Simulation summary

Crystal; System; Method; Result
[In(C2H7NO)(OH)(H2O)3]²⁺ complex in water; "distorted octahedral, singlet, ligand bound by 1 alcohol OH and 1 amine N, protonated at coordinated alcohol O; ligand, in any protonation state: ethanolamine"; ωB97M-V/SMD//B3LYP-D4 with no outer waters; "Wiberg bond order between indium and the ligand's amine nitrogen 0.38; Wiberg bond order from In to the ligand's alcohol OH 0.26; In–OH Wiberg bond index 0.62; lowest Wiberg index between indium and an aqua ligand 0.27; highest WBI among the In–H2O bonds 0.29"
aqueous [In(C3H11N2)(OH)(H2O)4]³⁺; "octahedral, singlet, ligand bound by 1 amine N, protonated at amine N; ligand, in any protonation state: 1,3-diaminopropane"; ωB97M-V/SMD//B3LYP-D4 with no outer waters; "Wiberg bond order between indium and the ligand's amine nitrogen 0.40; In–OH Wiberg bond index 0.55; lowest Wiberg index between indium and an aqua ligand 0.28; highest WBI among the In–H2O bonds 0.29"